First-principles data

| Compound | System | Functional | Remark | A_iso(⁶⁹Ga) [MHz] | Dipolar hyperfine coupling T(⁶⁹Ga) (A∥ = A_iso + 2T) [MHz] |
|---|---|---|---|---|---|
| wurtzite GaN | In(Ga)–Mg(Ga), charge 0, spin 1/2, about C1 symmetry, nucleus: Ga with 4 N at 1.92 to 1.95 Å, 5.05 Å from the atom with the most spin | r²SCAN on HSE06 geometries | may not be the lowest state of this charge; the cell is far too small for this state; sensitive to the k-mesh; the isotropic part lacks core polarization; in a test radical the isotropic part was over 25% off the all-electron value | -26.4 | 1.41 |
| monoclinic Ga2O3 | S(O)–S(O), charge +1, spin 1/2, on the O site with 3 Ga at a mean 1.91 Å and the O site with 3 Ga at a mean 1.91 Å, about Ci symmetry, nucleus: Ga with 3 O at 1.81 to 1.83 Å and 1 S at 2.22 Å, 2.22 Å from the atom with the most spin, mean of 2 alike | DD-PBE0 on HSE06 geometries | this charge is never the stable one; the isotropic part lacks core polarization | -27.3 | -1.37 |